Calculated properties

We ran rVV10 on a neutral selenium vacancy defect (v_Se) (site 7 of 9) in Ti2Sn3SSe9 (P1) (supercell size: 30 atoms) and found that its mean outward shift of the defect site's first shell of neighbours is 0.314 Å and its largest shift of a host atom is 0.354 Å.
We ran r2SCAN on neutral ruthenium on the platinum site (Ru_Pt) (site 1 of 2) in Mo3RuIrPt (Amm2) (supercell size: 36 atoms) and found that its mean outward shift of the defect site's first shell of neighbours is -0.021 Å and its largest shift of a host atom is 0.035 Å.
When a neutral Pt vacancy (site 2 of 3) in Sr2Pt4GaAl3 (P-4m2) (30-atom cell) is calculated with r2SCAN, the mean outward shift of the defect site's first shell of neighbours is -0.094 Å and the largest shift of a host atom is 0.128 Å.
We ran r2SCAN on a neutral Cu vacancy in NbRh2Cu (P4/mmm) (32-atom cell) and found that its mean outward shift of the defect site's first shell of neighbours is -0.029 Å and its largest shift of a host atom is 0.068 Å.
We ran r2SCAN on a neutral gold vacancy defect (v_Au) (12-fold site) in Au4Ag3Al (P4/mmm) (supercell size: 32 atoms) and found that its mean outward shift of the defect site's first shell of neighbours is -0.038 Å and its largest shift of a host atom is 0.061 Å.
When a neutral gallium vacancy defect (v_Ga) (4-fold site) in Ca2Pd4Ga3Sn (P-4m2) (supercell size: 30 atoms) is calculated with r2SCAN, the mean outward shift of the defect site's first shell of neighbours is 0.150 Å and the largest shift of a host atom is 0.160 Å.
We ran PBEsol on a neutral lutetium vacancy defect (v_Lu) (11-fold site) in Lu4B3C4 (P2/m) (supercell size: 44 atoms) and found that its mean outward shift of the defect site's first shell of neighbours is 0.069 Å and its largest shift of a host atom is 0.314 Å.
When neutral antimony on the indium site (Sb_In) (next to 3 P and 1 Sb) in In5AlP4Sb2 (Pmm2) (supercell size: 24 atoms) is calculated with r2SCAN, the mean outward shift of the defect site's first shell of neighbours is 0.096 Å and the largest shift of a host atom is 0.278 Å.
We ran r2SCAN+D3(BJ) on a neutral sulfur vacancy defect (v_S) (site 6 of 7) in Mo4S7Te (Cm) (supercell size: 24 atoms) and found that its mean outward shift of the defect site's first shell of neighbours is -0.026 Å and its largest shift of a host atom is 0.067 Å.
We ran r2SCAN on a neutral sulfur vacancy defect (v_S) (next to 3 Sc and 3 Zr) in Sc2ZrS3 (P6_3/mmc) (supercell size: 36 atoms) and found that its mean outward shift of the defect site's first shell of neighbours is -0.030 Å and its largest shift of a host atom is 0.136 Å.
We ran r2SCAN on a neutral La vacancy in La2RuNi3Si4 (P-4m2) (30-atom cell) and found that its mean outward shift of the defect site's first shell of neighbours is -0.053 Å and its largest shift of a host atom is 0.150 Å.
We ran r2SCAN on a neutral tungsten vacancy defect (v_W) (site 1 of 2) in hP16-WB3 (P6_3/mmc) (supercell size: 48 atoms) and found that its mean outward shift of the defect site's first shell of neighbours is -0.048 Å and its largest shift of a host atom is 0.065 Å.
We ran r2SCAN on a neutral nitrogen vacancy defect (v_N) (next to 3 Nb and 3 Zr) in ZrTiNb2N4 (P3m1) (supercell size: 32 atoms) and found that its mean outward shift of the defect site's first shell of neighbours is 0.013 Å and its largest shift of a host atom is 0.037 Å.
When a neutral aluminum vacancy defect (v_Al) (8-fold site) in RhPt4Al5 (P4/m) (supercell size: 30 atoms) is calculated with r2SCAN, the mean outward shift of the defect site's first shell of neighbours is 0.015 Å and the largest shift of a host atom is 0.093 Å.
When neutral molybdenum on the platinum site (Mo_Pt) (next to 4 Mg and 8 Pt) in MgMoPt6 (P4/mmm) (supercell size: 32 atoms) is calculated with r2SCAN, the mean outward shift of the defect site's first shell of neighbours is -0.003 Å and the largest shift of a host atom is 0.100 Å.
We ran r2SCAN on a neutral copper vacancy defect (v_Cu) in Li2Cu2TiS4 (I-42m) (supercell size: 36 atoms) and found that its mean outward shift of the defect site's first shell of neighbours is 0.101 Å and its largest shift of a host atom is 0.116 Å.
When a neutral zinc vacancy defect (v_Zn) (site 2 of 5) in Cd2Zn5S6Te (R3m) (supercell size: 42 atoms) is calculated with r2SCAN, the mean outward shift of the defect site's first shell of neighbours is 0.056 Å and the largest shift of a host atom is 0.172 Å.
We ran r2SCAN on a neutral C vacancy (site 2 of 5) in NbW3MoC5 (P3m1) (40-atom cell) and found that its mean outward shift of the defect site's first shell of neighbours is 0.026 Å and its largest shift of a host atom is 0.053 Å.
When a neutral strontium vacancy defect (v_Sr) in SrGa2O4 (I-42d) (supercell size: 28 atoms) is calculated with r2SCAN, the mean outward shift of the defect site's first shell of neighbours is -0.060 Å and the largest shift of a host atom is 0.319 Å.
We ran PBEsol on a neutral Co vacancy (next to 4 Fe, 2 Ni and 6 Pt) in Fe3Co2Pt3Ni4 (Pm) (24-atom cell) and found that its mean outward shift of the defect site's first shell of neighbours is -0.009 Å and its largest shift of a host atom is 0.065 Å.
When a neutral indium vacancy defect (v_In) (site 2 of 2) in In2GaAlAs4 (P3m1) (supercell size: 32 atoms) is calculated with PBEsol, the mean outward shift of the defect site's first shell of neighbours is -0.389 Å and the largest shift of a host atom is 0.395 Å.
When a neutral Se vacancy (site 2 of 4) in Ta2WMoSe8 (P-6m2) (36-atom cell) is calculated with r2SCAN+rVV10, the mean outward shift of the defect site's first shell of neighbours is -0.047 Å and the largest shift of a host atom is 0.049 Å.
When a neutral silicon vacancy defect (v_Si) in Sc2AlSi2 (Immm) (supercell size: 40 atoms) is calculated with r2SCAN, the mean outward shift of the defect site's first shell of neighbours is -0.097 Å and the largest shift of a host atom is 0.190 Å.
When a neutral Pd vacancy (site 2 of 5) in MnPd12Sb3 (P4/mmm) (32-atom cell) is calculated with PBEsol, the mean outward shift of the defect site's first shell of neighbours is -0.038 Å and the largest shift of a host atom is 0.070 Å.